Computed values

1. RP-phase Ba4Ti3O10, strained film, (001) orientation, -2% biaxial strain, space group Fmm2, axes per the ideal Ruddlesden–Popper cell, a ≤ b: r2SCAN+rVV10 (remark: not checked against measurements; functionals disagree on whether it's polar) mean polar displacement Δ_Ti along a 0.024 Å, site-averaged Ti polar displacement δb 0.024 Å, mean Ti polar displacement ⟨uc⟩ 0.000 Å
2. anatase TiO2 with 1 Mg for Ti and 2 Sb for Ti in 16 formula units, lowest arrangement found, stress-free, space group C2, the ideal anatase cell's axes a ≤ b: LDA (remark: not checked against measurements; includes local shifts around the defects) mean polar displacement Δ_Ti along a 0.010 Å, site-averaged Ti polar displacement δb 0.010 Å, mean Ti polar displacement ⟨uc⟩ 0.000 Å, ionic polarisation (point-charge model, formal valences) 1.6 μC/cm2